Computed values

Sm-Rh-Sn compound SmRhSn (P-62m) | r²SCAN (remark: 4f moments left out) | magnetic moment 0.0 μB/atom
Sc2Ni12P7 (scandium nickel phosphide) (P-6) | r²SCAN | magnetic moment 0.0 μB/atom
monoclinic MoO2 (P21/c) | r²SCAN0 | magnetic moment 0.0 μB/atom
Nb4O5 (Cmmm) | r²SCAN | magnetic moment 0.0 μB/atom
Cu-Ag compound Cu3Ag (P4/nmm) | r²SCAN | magnetic moment 0.0 μB/atom
Li3OBr (lithium oxide bromide) (P6_3/mmc) | r²SCAN | magnetic moment 0.0 μB/atom
MnGe2Se4 (Pnma) | r²SCANh | magnetic moment 0.0 μB/atom
hcp Fe (P63/mmc) | r²SCAN | magnetic moment 2.8 μB/atom [measured: Fe (bcc, Im-3m): saturation moment per atom = 2.219 μB]
Sc5As4Te (Immm) | r²SCAN | magnetic moment 0.0 μB/atom
olivine-type Mg2SiSe4 | r²SCAN | magnetic moment 0.0 μB/atom
HgIn2Te2 (mercury indium telluride) (P2_1/m) | r²SCAN | magnetic moment 0.0 μB/atom
CdAlBiTe (cadmium aluminum bismuth telluride) (R3m) | r²SCAN+rVV10 | magnetic moment 0.0 μB/atom